Compound & Space group & Method & Modulus of rigidity [GPa] & Elastic modulus [GPa] \\
\hline
Cs$_2$Mg$_3$W$_4$O$_{16}$ & I$\bar{4}$2d & r²SCAN+U & 11 & 26 \\
Li6SnGe & P4/mmm & DFT (PBEsol) & 22 & 54 \\
Hf$_3$MoAl$_2$ & P$\bar{3}$m1 & r2SCAN meta-GGA & 70 & 180 \\
TiTaC2 & R-3m & r2SCAN meta-GGA & 223 & 536 \\